Computed values

Cd₂HgO₃ (No. 166), (10-10) face, 3.9 Å film by DFT (LDA) -> density of states within about 0.2 eV of the Fermi level 0.381 states/eV per atom
Pd₄Ni₅ (No. 139) by hybrid DFT (HSE06) -> density of states within about 0.2 eV of the Fermi level 0.331 states/eV per atom, spin polarisation near the Fermi level -39.88 %, largest spin moment on one atom 1.014 μB
ZrIrSi, (100) slab, about 13 Å thick, with Pb for the outermost Si by DFT (PBEsol) -> density of states within about 0.2 eV of the Fermi level 0.747 states/eV per atom
ZrVSb (I4/mmm), (100) surface, 8.0 Å film by DFT (PBEsol) -> density of states within about 0.2 eV of the Fermi level 0.771 states/eV per atom
Hf₂Al (No. 140) by hybrid DFT (HSE06) -> density of states within about 0.2 eV of the Fermi level 0.690 states/eV per atom
ZrAuGa, (110) slab, about 13 Å thick, with Tl for the outermost Ga by DFT (PBEsol) -> density of states within about 0.2 eV of the Fermi level 0.658 states/eV per atom
CaAg₂Zn₂ (No. 139), (100) face, 8.3 Å film by DFT (LDA) (remark: doubtful) -> density of states within about 0.2 eV of the Fermi level 0.481 states/eV per atom
Mg₅In₂Ga (No. 139), (100) face, 11.1 Å film by SOGGA (remark: doubtful) -> density of states within about 0.2 eV of the Fermi level 0.455 states/eV per atom